Relaxed structures from a DFT study of Ni on Mg's site in MgZnO2 (Pmc21)

They can include metastable forms and reference structures, such as a clean host or a free molecule. Learned potentials proposed many of the starting structures, and made any amorphous part.

A periodic cell (Mg15NiO32Zn16, atomic moments summing to 1.9 μB), relaxed in r2SCAN with forces of up to 0.26 eV/Å left:
64
Lattice="-6.5291 5.614 5.1527 -6.5291 5.614 -5.1527 -6.5291 -5.614 5.1527" pbc="T T T"
Mg -6.532 4.645 -2.574
Mg -9.788 4.667 -2.576
O -8.164 3.746 -1.984
O -4.895 3.748 -1.988
O -9.778 6.541 -1.976
Ni -13.037 0.89 0.03
Mg -9.81 0.966 -0.007
Mg -6.521 0.971 0.003
Mg -3.225 0.968 -0.004
Zn -8.156 3.749 0.008
Zn -4.901 3.749 0.006
Zn -11.431 3.774 -0.017
Mg -9.776 6.575 -0.002
Zn -11.402 9.329 -0.007
O -11.436 1.904 0.576
O -8.167 1.861 0.583
O -4.874 1.861 0.581
O -13.053 4.71 0.609
O -9.789 4.705 0.595
O -6.527 4.705 0.625
O -11.416 7.458 0.592
O -13.069 10.202 0.605
Mg -9.796 -0.948 2.579
Mg -6.528 -0.947 2.569
Zn -14.678 1.878 2.57
Zn -11.434 1.878 2.572
Zn -8.165 1.866 2.573
Zn -4.889 1.867 2.572
Mg -13.057 4.665 2.58
Mg -9.794 4.663 2.564
Mg -6.529 4.667 2.605
Zn -14.689 7.477 2.58
Zn -11.42 7.476 2.582
O -8.16 -1.849 3.157
O -4.894 -1.849 3.152
O -13.056 0.909 3.174
O -9.804 0.926 3.177
O -6.526 0.924 3.174
O -14.689 3.758 3.165
O -11.424 3.759 3.164
O -8.168 3.751 3.156
O -4.891 3.751 3.161
O -16.328 6.531 3.176
O -13.054 6.534 3.185
O -9.78 6.533 3.177
Zn -8.149 -1.84 5.142
Mg -13.056 0.956 5.148
Mg -6.527 0.963 5.147
Zn -8.194 3.713 5.141
Mg -9.804 0.956 5.151
Zn -14.69 3.757 5.157
Zn -11.424 3.759 5.155
O -8.12 -3.716 5.728
O -8.168 1.842 5.745
O -14.679 1.873 5.743
O -11.431 1.872 5.737
O -9.795 -0.914 5.75
O -16.328 4.708 5.757
O -13.058 4.71 5.751
O -9.79 4.71 5.756
Mg -9.792 -0.955 7.719
Zn -14.681 1.881 7.737
Zn -11.422 1.882 7.729
O -13.049 0.94 8.351

A periodic cell (Mg15NiO32Zn16, charge +2), relaxed in r2SCAN with forces of up to 0.46 eV/Å left:
64
Lattice="-6.5291 5.614 5.1527 -6.5291 5.614 -5.1527 -6.5291 -5.614 5.1527" pbc="T T T"
Mg -9.795 4.672 -2.571
Mg -6.528 4.705 -2.563
O -8.143 3.778 -2.006
O -4.914 3.777 -2.005
O -9.794 6.551 -1.975
Mg -9.728 0.922 -0.033
Mg -3.335 0.926 -0.033
Mg -6.531 0.971 0.001
Ni -13.064 1.062 0.043
Zn -11.431 3.773 -0.027
Zn -8.147 3.756 -0.006
Zn -4.912 3.757 -0.006
Mg -9.807 6.578 0.008
Zn -11.378 9.375 -0.02
O -11.427 1.794 0.528
O -13.052 10.516 0.525
O -8.161 1.885 0.59
O -4.902 1.886 0.59
O -13.059 4.671 0.603
O -9.81 4.681 0.583
O -6.53 4.735 0.64
O -11.44 7.521 0.585
Mg -9.793 -0.942 2.581
Mg -6.529 -0.943 2.56
Zn -14.713 1.869 2.601
Zn -11.408 1.868 2.6
Zn -8.147 1.879 2.578
Zn -4.912 1.879 2.578
Mg -13.058 4.662 2.585
Mg -9.795 4.654 2.558
Mg -6.528 4.66 2.611
Zn -14.67 7.499 2.577
Zn -11.446 7.499 2.577
O -14.693 3.732 3.149
O -11.423 3.731 3.149
O -8.158 -1.864 3.168
O -4.901 -1.865 3.167
O -9.795 0.938 3.176
O -6.529 0.92 3.184
O -13.059 0.959 3.157
O -8.159 3.773 3.175
O -4.898 3.772 3.175
O -16.308 6.531 3.158
O -13.058 6.534 3.178
O -9.806 6.531 3.159
Zn -8.163 -1.837 5.127
Mg -13.058 0.967 5.131
Zn -14.679 3.739 5.149
Zn -11.436 3.741 5.149
Zn -8.208 3.764 5.133
Mg -9.781 0.968 5.16
Mg -6.529 0.96 5.153
O -8.171 -3.808 5.683
O -9.782 -0.927 5.736
O -8.146 1.911 5.737
O -13.057 4.697 5.738
O -14.681 1.853 5.769
O -11.436 1.856 5.769
O -16.306 4.691 5.759
O -9.808 4.695 5.759
Mg -9.792 -0.96 7.71
Zn -14.754 1.9 7.722
Zn -11.362 1.899 7.722
O -13.056 0.982 8.544

A periodic cell (Mg15NiO32Zn16, charge +2, atomic moments summing to 3.8 μB), relaxed in r2SCAN with forces of up to 0.18 eV/Å left:
64
Lattice="-6.5291 5.614 5.1527 -6.5291 5.614 -5.1527 -6.5291 -5.614 5.1527" pbc="T T T"
Mg -9.792 4.659 -2.564
Mg -6.526 4.674 -2.567
O -8.149 3.759 -2
O -4.903 3.759 -2
O -9.78 6.541 -1.985
Mg -9.786 0.944 -0.008
Mg -3.266 0.943 -0.008
Mg -6.526 0.976 0.014
Zn -11.446 3.769 -0.01
Zn -8.15 3.753 -0.006
Zn -4.903 3.753 -0.006
Mg -13.055 6.58 -0.001
Mg -9.799 6.569 -0.001
Zn -11.378 9.35 -0.017
O -11.515 1.814 0.558
O -8.178 1.873 0.587
O -4.873 1.873 0.587
O -13.056 4.702 0.611
O -9.809 4.678 0.589
O -6.527 4.712 0.623
O -11.428 7.5 0.597
O -13.055 10.403 0.552
Mg -9.79 -0.954 2.588
Mg -6.526 -0.948 2.565
Zn -14.677 1.863 2.608
Zn -11.432 1.863 2.609
Zn -8.154 1.873 2.574
Zn -4.897 1.873 2.574
Mg -6.526 4.64 2.589
Mg -13.055 4.665 2.589
Mg -9.792 4.65 2.565
Zn -14.682 7.487 2.589
Zn -11.428 7.487 2.589
O -8.151 -1.869 3.17
O -4.902 -1.869 3.171
O -13.055 0.92 3.179
O -9.799 0.927 3.167
O -6.525 0.921 3.177
O -14.688 3.738 3.152
O -11.422 3.738 3.153
O -8.159 3.759 3.173
O -4.893 3.759 3.172
O -16.324 6.529 3.174
O -13.055 6.54 3.189
O -9.784 6.529 3.174
Ni -6.526 -4.67 5.138
Zn -8.137 -1.844 5.141
Mg -13.055 0.957 5.147
Zn -14.681 3.743 5.145
Zn -11.429 3.743 5.146
Zn -8.204 3.736 5.136
Mg -9.782 0.956 5.152
O -8.067 -3.799 5.71
O -9.774 -0.935 5.741
O -8.153 1.886 5.749
O -13.056 4.698 5.74
O -14.685 1.858 5.752
O -11.426 1.858 5.753
O -16.315 4.696 5.762
O -9.796 4.696 5.762
Mg -9.789 -0.964 7.717
Zn -14.722 1.89 7.717
Zn -11.388 1.89 7.717
O -13.056 0.941 8.423

A periodic cell (Mg15NiO32Zn16, charge +2, atomic moments summing to 1.9 μB), relaxed in r2SCAN with forces of up to 0.13 eV/Å left:
64
Lattice="-6.5291 5.614 5.1527 -6.5291 5.614 -5.1527 -6.5291 -5.614 5.1527" pbc="T T T"
Mg -9.795 4.656 -2.568
Mg -6.526 4.671 -2.581
O -8.15 3.761 -1.997
O -4.902 3.76 -1.997
O -9.781 6.542 -1.986
Mg -9.794 0.943 -0.009
Mg -3.258 0.943 -0.009
Mg -6.526 0.972 0.01
Zn -11.446 3.762 -0.007
Zn -8.151 3.752 -0.007
Zn -4.902 3.752 -0.007
Mg -13.055 6.584 0.001
Mg -9.798 6.573 0.002
Zn -11.385 9.356 -0.016
O -13.056 10.393 0.549
O -11.516 1.825 0.569
O -8.18 1.875 0.587
O -4.872 1.875 0.588
O -13.056 4.703 0.61
O -9.808 4.678 0.588
O -6.527 4.705 0.624
O -11.427 7.498 0.594
Mg -9.786 -0.958 2.584
Mg -6.526 -0.951 2.563
Zn -14.673 1.862 2.606
Zn -11.437 1.861 2.606
Zn -8.158 1.873 2.572
Zn -4.894 1.873 2.573
Mg -6.526 4.641 2.595
Mg -13.055 4.666 2.591
Mg -9.796 4.652 2.568
Zn -14.682 7.488 2.585
Zn -11.427 7.488 2.585
O -8.149 -1.867 3.173
O -4.903 -1.868 3.174
O -13.055 0.917 3.189
O -9.799 0.928 3.167
O -6.526 0.926 3.173
O -14.686 3.737 3.154
O -11.424 3.737 3.154
O -8.162 3.756 3.167
O -4.89 3.756 3.167
O -16.323 6.53 3.173
O -13.055 6.541 3.186
O -9.785 6.53 3.174
Ni -6.526 -4.664 5.132
Zn -8.137 -1.851 5.145
Zn -14.682 3.745 5.148
Zn -11.429 3.745 5.148
Zn -8.197 3.742 5.137
Mg -13.055 0.956 5.156
Mg -9.784 0.958 5.154
O -8.065 -3.788 5.722
O -9.774 -0.936 5.741
O -8.153 1.884 5.746
O -13.056 4.699 5.742
O -14.685 1.858 5.752
O -11.425 1.858 5.752
O -16.315 4.698 5.761
O -9.796 4.697 5.761
Mg -9.785 -0.962 7.72
Zn -14.717 1.888 7.72
Zn -11.393 1.888 7.72
O -13.055 0.933 8.412

A periodic cell (Mg15NiO32Zn16, charge +4), relaxed in r2SCAN:
64
Lattice="-6.5291 5.614 5.1527 -6.5291 5.614 -5.1527 -6.5291 -5.614 5.1527" pbc="T T T"
Mg -9.796 4.654 -2.565
Mg -6.526 4.688 -2.551
O -8.144 3.761 -2.003
O -4.908 3.759 -2.003
O -9.783 6.549 -1.99
Mg -9.746 0.92 -0.019
Mg -3.305 0.919 -0.018
Mg -6.527 0.971 0.009
Zn -11.44 3.772 -0.017
Zn -8.149 3.752 -0.015
Zn -4.905 3.751 -0.015
Mg -13.055 6.575 0.008
Mg -9.804 6.569 0.006
Zn -11.354 9.35 -0.025
O -13.058 10.507 0.508
O -11.521 1.784 0.566
O -8.174 1.89 0.599
O -4.878 1.888 0.599
O -13.056 4.669 0.608
O -9.815 4.659 0.581
O -6.527 4.706 0.615
O -11.435 7.514 0.597
Mg -9.785 -0.959 2.588
Mg -6.527 -0.951 2.562
Zn -14.686 1.859 2.629
Zn -11.424 1.859 2.628
Zn -8.151 1.873 2.576
Zn -4.902 1.872 2.575
Mg -9.793 4.648 2.566
Mg -6.525 4.615 2.583
Mg -13.055 4.664 2.599
Zn -14.674 7.491 2.584
Zn -11.437 7.489 2.582
O -8.147 -1.883 3.187
O -4.905 -1.882 3.186
O -13.054 0.943 3.18
O -9.797 0.936 3.164
O -6.526 0.926 3.178
O -14.689 3.72 3.156
O -11.421 3.72 3.155
O -8.158 3.757 3.178
O -4.893 3.756 3.179
O -16.323 6.536 3.165
O -13.055 6.542 3.181
O -9.786 6.535 3.165
Ni -6.525 -4.613 5.128
Zn -8.144 -1.842 5.136
Zn -14.675 3.744 5.146
Zn -11.436 3.744 5.146
Zn -8.226 3.735 5.126
Mg -13.055 0.959 5.151
Mg -9.777 0.955 5.16
O -8.059 -3.832 5.721
O -9.769 -0.956 5.734
O -13.055 4.691 5.737
O -14.682 1.858 5.76
O -11.427 1.858 5.761
O -8.146 1.901 5.75
O -16.308 4.686 5.761
O -9.802 4.684 5.76
Mg -9.787 -0.966 7.719
Zn -14.752 1.905 7.697
Zn -11.361 1.905 7.698
O -13.052 0.958 8.475

A periodic cell (Mg15NiO32Zn16, charge +4, atomic moments summing to 3.8 μB), relaxed in r2SCAN:
64
Lattice="-6.5291 5.614 5.1527 -6.5291 5.614 -5.1527 -6.5291 -5.614 5.1527" pbc="T T T"
Mg -9.791 4.658 -2.565
Mg -6.526 4.67 -2.573
O -8.148 3.746 -1.994
O -4.904 3.745 -1.995
O -9.783 6.552 -1.988
Mg -9.79 0.945 -0.004
Mg -3.263 0.945 -0.004
Mg -6.526 0.974 0.016
Zn -8.156 3.749 -0.014
Zn -4.9 3.749 -0.015
Zn -11.443 3.765 -0.014
Mg -13.055 6.579 0.009
Mg -9.789 6.571 0.008
Zn -11.373 9.343 -0.029
O -13.054 10.397 0.534
O -11.517 1.821 0.566
O -8.176 1.886 0.598
O -4.876 1.886 0.598
O -13.056 4.691 0.61
O -9.806 4.666 0.582
O -6.528 4.692 0.606
O -11.427 7.506 0.601
Mg -9.791 -0.955 2.587
Mg -6.526 -0.957 2.568
Zn -14.673 1.869 2.609
Zn -11.436 1.869 2.61
Zn -8.16 1.872 2.571
Zn -4.891 1.872 2.57
Mg -6.526 4.642 2.585
Mg -13.055 4.658 2.6
Mg -9.795 4.653 2.57
Zn -14.682 7.486 2.579
Zn -11.428 7.485 2.578
O -8.154 -1.868 3.177
O -4.899 -1.868 3.179
O -13.055 0.923 3.175
O -9.797 0.939 3.165
O -6.525 0.937 3.168
O -14.691 3.732 3.165
O -11.419 3.732 3.165
O -8.158 3.745 3.169
O -4.894 3.745 3.167
O -16.319 6.54 3.171
O -9.79 6.541 3.17
O -13.055 6.551 3.181
Ni -6.526 -4.665 5.139
Zn -8.139 -1.847 5.137
Zn -14.682 3.744 5.15
Zn -8.207 3.729 5.125
Mg -13.055 0.96 5.152
Mg -9.793 0.958 5.162
Zn -11.428 3.745 5.151
O -8.064 -3.792 5.717
O -9.777 -0.948 5.734
O -13.056 4.695 5.736
O -14.682 1.869 5.762
O -11.429 1.869 5.762
O -8.154 1.891 5.754
O -16.319 4.688 5.753
O -9.791 4.688 5.753
Mg -9.786 -0.961 7.721
Zn -14.725 1.899 7.718
Zn -11.385 1.9 7.719
O -13.055 0.942 8.427

A periodic cell (Mg15NiO32Zn16, charge -2), relaxed in r2SCAN with forces of up to 0.12 eV/Å left:
64
Lattice="-6.5291 5.614 5.1527 -6.5291 5.614 -5.1527 -6.5291 -5.614 5.1527" pbc="T T T"
Mg -9.764 4.682 -2.591
Mg -6.508 4.737 -2.487
O -8.149 3.759 -1.976
O -4.858 3.758 -1.976
O -9.766 6.544 -1.972
Mg -3.218 0.919 -0.006
Mg -9.816 0.968 0.001
Mg -6.515 0.961 -0.022
Zn -11.442 3.723 0.021
Zn -8.165 3.735 0.007
Zn -4.84 3.736 0.007
Mg -9.77 6.567 -0.012
Zn -11.318 9.361 -0.03
O -8.147 1.843 0.571
O -4.872 1.839 0.562
O -11.355 1.918 0.632
O -6.504 4.571 0.616
O -9.774 4.712 0.602
O -13.029 4.8 0.583
O -11.387 7.477 0.572
O -12.898 10.135 0.704
Zn -4.843 1.862 2.542
Mg -13.048 4.677 2.543
Zn -14.664 7.518 2.536
Mg -9.779 -0.937 2.551
Mg -6.498 -0.939 2.553
Zn -14.561 1.781 2.56
Zn -11.489 1.834 2.559
Zn -8.163 1.869 2.556
Mg -6.511 4.631 2.61
Mg -16.279 4.669 2.552
Mg -9.785 4.654 2.567
Zn -11.411 7.507 2.558
O -8.139 -1.816 3.137
O -14.657 3.734 3.125
O -4.842 3.745 3.137
O -11.432 3.767 3.127
O -4.873 -1.821 3.18
O -9.774 0.92 3.164
O -6.501 0.941 3.15
O -8.161 3.737 3.162
O -16.269 6.539 3.179
O -13.046 6.548 3.16
O -9.814 6.527 3.171
O -12.988 0.933 3.471
Zn -8.111 -1.757 5.117
Mg -9.764 1.015 5.121
Mg -6.511 1.042 5.119
Zn -14.661 3.726 5.112
Zn -11.469 3.72 5.104
Zn -8.155 3.917 5.176
Mg -13.033 0.94 5.502
Ni -7.145 -5.029 5.633
O -8.279 -3.552 5.722
O -9.775 -0.849 5.743
O -8.14 1.943 5.705
O -16.257 4.714 5.74
O -13.065 4.713 5.74
O -14.744 1.904 5.756
O -11.338 1.907 5.751
O -9.912 4.676 5.765
O -13.025 0.928 7.768
Zn -14.693 1.877 7.799
Zn -11.374 1.905 7.769

A periodic cell (Mg15NiO32Zn16, charge -1, atomic moments summing to 1.1 μB), relaxed in r2SCAN with forces of up to 0.17 eV/Å left:
64
Lattice="-6.5291 5.614 5.1527 -6.5291 5.614 -5.1527 -6.5291 -5.614 5.1527" pbc="T T T"
Mg -9.775 4.674 -2.59
Mg -6.509 4.7 -2.476
O -8.162 3.751 -1.996
O -4.86 3.751 -1.988
O -9.765 6.541 -1.995
Mg -9.851 0.968 0.009
Mg -6.529 0.973 -0.007
Mg -3.215 0.986 -0.002
Zn -11.442 3.735 0.008
Zn -8.171 3.735 -0.009
Zn -4.861 3.735 -0.003
Mg -9.778 6.564 -0.027
Zn -11.37 9.337 -0.014
Ni -13.154 0.788 0.43
O -8.184 1.848 0.575
O -4.878 1.848 0.574
O -11.465 1.886 0.617
O -6.518 4.593 0.583
O -13.039 4.747 0.594
O -9.786 4.699 0.595
O -11.402 7.455 0.577
O -13.012 10.131 0.685
Mg -9.783 -0.938 2.558
Mg -6.507 -0.939 2.56
Zn -14.599 1.86 2.621
Zn -11.494 1.857 2.614
Zn -8.166 1.869 2.558
Zn -4.864 1.867 2.554
Mg -6.512 4.633 2.57
Mg -16.304 4.677 2.563
Mg -13.04 4.685 2.558
Mg -9.775 4.674 2.564
Zn -14.68 7.486 2.566
Zn -11.411 7.492 2.564
O -14.667 3.781 3.145
O -11.413 3.778 3.142
O -8.147 -1.817 3.155
O -4.877 -1.828 3.168
O -9.796 0.931 3.152
O -6.515 0.939 3.157
O -8.155 3.748 3.163
O -4.866 3.746 3.154
O -16.304 6.542 3.193
O -9.785 6.543 3.184
O -13.044 6.551 3.176
O -13.04 0.923 3.42
Zn -8.13 -1.817 5.142
Mg -9.782 0.975 5.12
Mg -6.511 0.984 5.129
Zn -14.67 3.771 5.13
Zn -11.396 3.777 5.127
Zn -8.155 3.744 5.15
Mg -13.041 0.962 5.46
O -9.788 -0.883 5.748
O -14.751 1.923 5.719
O -11.337 1.935 5.727
O -8.149 1.854 5.728
O -16.31 4.713 5.746
O -13.034 4.717 5.744
O -9.759 4.729 5.747
O -8.181 -3.642 5.77
Zn -14.699 1.908 7.742
Zn -11.391 1.898 7.747
O -13.046 0.931 7.769

A periodic cell (Mg15NiO32Zn16, charge +1, atomic moments summing to 2.8 μB), relaxed in r2SCAN:
64
Lattice="-6.5291 5.614 5.1527 -6.5291 5.614 -5.1527 -6.5291 -5.614 5.1527" pbc="T T T"
Mg -9.794 4.661 -2.568
Mg -6.525 4.668 -2.569
O -8.153 3.759 -2.001
O -4.898 3.757 -2.001
O -9.782 6.541 -1.981
Mg -9.786 0.944 -0.008
Mg -3.266 0.942 -0.009
Mg -6.525 0.97 0.006
Zn -11.437 3.765 -0.008
Zn -8.154 3.752 -0.006
Zn -4.902 3.753 -0.006
Mg -13.055 6.572 -0.001
Mg -9.793 6.57 0
Zn -11.391 9.351 -0.012
O -11.502 1.821 0.564
O -8.174 1.871 0.586
O -4.876 1.872 0.587
O -13.056 4.693 0.611
O -9.805 4.684 0.592
O -6.527 4.711 0.618
O -11.427 7.49 0.588
O -13.053 10.39 0.565
Mg -9.787 -0.953 2.583
Mg -6.527 -0.947 2.566
Zn -14.681 1.868 2.604
Zn -11.426 1.866 2.606
Zn -8.157 1.871 2.576
Zn -4.896 1.871 2.576
Mg -6.526 4.641 2.582
Mg -13.054 4.666 2.588
Mg -9.793 4.655 2.565
Zn -14.684 7.482 2.584
Zn -11.426 7.48 2.583
O -8.152 -1.867 3.168
O -4.901 -1.865 3.169
O -13.054 0.92 3.175
O -9.797 0.926 3.174
O -6.526 0.922 3.178
O -14.689 3.745 3.155
O -11.421 3.744 3.156
O -8.159 3.76 3.169
O -4.893 3.76 3.169
O -16.327 6.529 3.179
O -13.055 6.537 3.185
O -9.783 6.528 3.178
Ni -6.527 -4.663 5.138
Zn -8.148 -1.846 5.143
Mg -13.054 0.959 5.144
Zn -8.189 3.739 5.141
Mg -9.787 0.958 5.155
Zn -14.684 3.75 5.152
Zn -11.426 3.751 5.153
O -8.082 -3.788 5.716
O -9.779 -0.929 5.745
O -14.682 1.86 5.749
O -8.152 1.878 5.742
O -13.055 4.703 5.748
O -11.427 1.861 5.751
O -16.322 4.699 5.761
O -9.788 4.699 5.763
Mg -9.788 -0.958 7.719
Zn -14.714 1.883 7.721
Zn -11.396 1.886 7.722
O -13.055 0.926 8.409

A periodic cell (Mg15NiO32Zn16, charge -1, atomic moments summing to 1.3 μB), relaxed in r2SCAN:
64
Lattice="-6.5291 5.614 5.1527 -6.5291 5.614 -5.1527 -6.5291 -5.614 5.1527" pbc="T T T"
Mg -9.791 4.661 -2.572
Mg -6.527 4.666 -2.588
O -8.156 3.755 -1.991
O -4.898 3.755 -1.991
O -9.792 6.531 -1.97
Mg -9.772 0.945 -0.015
Mg -3.275 0.944 -0.015
Mg -6.525 0.955 -0.008
Zn -11.418 3.756 -0.009
Zn -8.152 3.751 0.005
Zn -4.903 3.751 0.004
Mg -9.786 6.578 0
Zn -11.419 9.364 -0.003
Ni -13.042 0.982 0.056
O -11.35 1.888 0.592
O -8.148 1.862 0.58
O -4.9 1.862 0.58
O -13.055 4.698 0.598
O -9.782 4.711 0.598
O -6.527 4.705 0.63
O -11.423 7.473 0.582
O -13.057 10.278 0.599
Mg -9.792 -0.953 2.581
Mg -6.527 -0.953 2.57
Zn -14.688 1.866 2.567
Zn -11.422 1.867 2.574
Zn -8.16 1.867 2.57
Zn -4.894 1.867 2.57
Mg -13.056 4.659 2.57
Mg -9.792 4.657 2.564
Mg -6.527 4.673 2.613
Zn -14.685 7.483 2.573
Zn -11.426 7.482 2.573
O -8.158 -1.856 3.158
O -4.895 -1.857 3.156
O -13.055 0.918 3.187
O -9.789 0.916 3.184
O -6.526 0.916 3.178
O -14.687 3.755 3.159
O -11.424 3.756 3.159
O -8.165 3.751 3.159
O -4.889 3.752 3.16
O -16.314 6.525 3.171
O -13.056 6.526 3.176
O -9.797 6.525 3.171
Zn -8.164 -1.86 5.146
Mg -6.527 0.958 5.148
Zn -8.166 3.751 5.149
Mg -13.056 0.957 5.162
Mg -9.794 0.963 5.154
Zn -14.687 3.748 5.151
Zn -11.426 3.749 5.152
O -8.221 -3.732 5.739
O -14.686 1.869 5.741
O -11.424 1.868 5.739
O -8.159 1.86 5.735
O -9.801 -0.905 5.752
O -16.318 4.699 5.762
O -13.056 4.703 5.754
O -9.795 4.698 5.762
Mg -9.79 -0.958 7.717
Zn -14.686 1.865 7.743
Zn -11.425 1.864 7.739
O -13.055 0.935 8.338

A periodic cell (Mg39NiO80Zn40, atomic moments summing to 1.9 μB), relaxed in r2SCAN with forces of up to 0.10 eV/Å left:
160
Lattice="13.0582 0 0 6.5291 5.614 -10.3053 6.5291 11.228 5.1527" pbc="T T T"
Mg 6.528 4.636 -7.724
Mg 9.79 4.655 -7.728
Mg 13.058 4.657 -7.728
Mg 16.325 4.655 -7.729
Zn 8.148 7.483 -7.737
Zn 11.42 7.482 -7.735
Zn 14.693 7.483 -7.736
Zn 17.969 7.485 -7.741
Mg 9.788 10.266 -7.732
Mg 13.058 10.263 -7.727
Mg 16.328 10.267 -7.73
Mg 19.588 10.273 -7.733
O 6.529 6.513 -7.129
O 9.785 6.532 -7.135
O 13.057 6.534 -7.135
O 16.332 6.534 -7.138
O 11.421 9.363 -7.138
O 14.694 9.363 -7.138
O 17.96 9.363 -7.137
O 21.215 9.361 -7.135
O 13.056 12.136 -7.123
O 16.323 12.139 -7.123
O 19.585 12.144 -7.122
O 22.847 12.138 -7.124
Zn 11.425 3.746 -5.15
Zn 14.691 3.746 -5.152
Mg 6.529 6.559 -5.155
Mg 9.79 6.569 -5.16
Mg 13.058 6.57 -5.161
Mg 16.326 6.569 -5.162
Mg 19.587 12.187 -5.15
Mg 22.843 12.167 -5.15
Zn 14.708 14.938 -5.155
Zn 24.463 14.936 -5.156
Zn 4.893 3.741 -5.15
Zn 8.161 3.742 -5.15
Zn 8.154 9.355 -5.144
Zn 11.42 9.357 -5.145
Zn 14.69 9.357 -5.145
Zn 17.955 9.355 -5.146
Mg 13.058 12.173 -5.148
Mg 16.33 12.168 -5.149
Zn 17.952 14.971 -5.149
Zn 21.214 14.972 -5.148
O 9.791 4.698 -4.553
O 13.058 4.699 -4.557
O 16.323 4.699 -4.553
O 8.157 7.47 -4.568
O 11.424 7.471 -4.571
O 14.692 7.47 -4.572
O 17.958 7.471 -4.569
O 11.416 13.06 -4.559
O 14.699 13.062 -4.558
O 17.954 13.088 -4.558
O 21.22 13.088 -4.558
O 6.527 4.689 -4.55
O 9.785 10.3 -4.54
O 13.056 10.301 -4.546
O 16.326 10.301 -4.54
O 19.584 10.314 -4.545
O 13.056 15.833 -4.542
O 16.316 15.92 -4.548
O 19.584 15.922 -4.547
O 22.854 15.916 -4.549
Zn 4.903 1.866 -2.567
Zn 8.167 1.867 -2.567
Zn 11.435 1.871 -2.551
Zn 14.688 1.872 -2.552
Mg 6.529 4.654 -2.577
Mg 9.793 4.661 -2.58
Mg 13.059 4.662 -2.585
Mg 16.325 4.662 -2.58
Zn 8.153 7.485 -2.578
Zn 11.419 7.484 -2.582
Zn 14.687 7.484 -2.582
Zn 17.953 7.485 -2.579
Mg 9.79 10.267 -2.567
Mg 13.058 10.265 -2.573
Mg 16.325 10.268 -2.567
Mg 19.587 10.272 -2.573
Zn 11.429 13.084 -2.569
Zn 14.696 13.084 -2.567
Zn 17.961 13.094 -2.564
Zn 21.225 13.093 -2.565
O 4.896 3.752 -1.99
O 8.163 3.753 -1.99
O 11.426 3.762 -1.995
O 14.692 3.763 -1.994
O 6.525 6.528 -1.976
O 9.787 6.534 -1.977
O 13.054 6.535 -1.979
O 16.321 6.535 -1.977
O 8.156 9.364 -1.979
O 11.424 9.363 -1.984
O 14.691 9.363 -1.985
O 17.959 9.364 -1.979
O 9.794 12.139 -1.962
O 13.062 12.136 -1.966
O 16.331 12.14 -1.962
O 19.592 12.142 -1.964
O 11.421 14.969 -1.985
O 14.694 14.969 -1.986
O 17.954 14.98 -1.989
O 21.22 14.98 -1.989
Mg 9.81 0.945 -0.006
Ni 13.062 0.891 0.044
Mg 3.253 0.95 -0.004
Mg 6.534 0.953 0.001
Zn 4.896 3.747 0
Zn 8.173 3.748 0
Zn 11.446 3.748 -0.006
Zn 14.676 3.75 -0.007
Mg 6.53 6.562 -0.003
Mg 9.795 6.568 -0.003
Mg 13.059 6.584 -0.006
Mg 16.324 6.568 -0.003
Zn 8.158 9.356 0.014
Zn 11.429 9.36 0.006
Zn 14.697 9.36 0.005
Zn 17.964 9.356 0.013
Mg 9.792 12.182 0.011
Mg 13.061 12.18 0.006
Mg 16.33 12.184 0.012
Mg 19.59 12.185 0.009
O 1.621 1.874 0.578
O 4.893 1.859 0.581
O 8.174 1.86 0.581
O 11.441 1.872 0.575
O 3.262 4.695 0.6
O 6.534 4.689 0.605
O 9.805 4.696 0.603
O 13.06 4.719 0.603
O 8.161 7.469 0.586
O 11.424 7.477 0.589
O 14.695 7.477 0.588
O 17.958 7.469 0.585
O 9.794 10.307 0.606
O 13.062 10.307 0.609
O 16.329 10.309 0.605
O 19.59 10.316 0.625
O 11.428 13.086 0.594
O 14.693 13.087 0.594
O 17.961 13.092 0.604
O 21.22 13.092 0.603
Zn 4.895 7.47 2.574
Zn 8.159 7.47 2.575
Zn 11.423 7.481 2.579
Zn 14.688 7.48 2.578
Mg 6.529 10.267 2.604
Mg 9.791 10.27 2.577
Mg 13.058 10.268 2.582
Mg 16.324 10.268 2.576
O 8.166 9.353 3.165
O 11.423 9.364 3.167
O 14.692 9.363 3.167
O 17.95 9.352 3.163
O 9.797 12.143 3.179
O 13.063 12.141 3.182
O 16.328 12.139 3.178
O 19.591 12.145 3.211
